Calculated properties

ZnCdHg2S2Te2 in P3m1, +2% biaxial strain in the (0001) plane | PET-OMat-S (machine-learned potential) | E_strain 5.377 meV per atom | average in-plane normal stress (+ tensile, − compressive) 1.410 GPa